Computed values

| compound | system | functional | remark | segregation energy from the film's middle (negative if favorable) [eV per La] |
|---|---|---|---|---|
| t-Hf0.5Zr0.5O2 (101) slab in vacuum (P42/nmc, 6 cation layers) | indexed on a 3.6 × 3.6 × 5.2 Å cell, Hf and Zr in alternate planes, bare, doped with 2 La for Hf and 1 O vacancy per 45 Å² cell, dopants in the second cation layer | r2SCAN+rVV10 | this method missed its lab check; the doped film is only metastable; includes the doped film's leaving its phase with the dopants in the middle | -0.036 |